First-principles data

LDA gives AlV [P-6m2] (-0.75% equibiaxial strain in (0001)) a cell volume per atom of 13.5 Å^3/atom.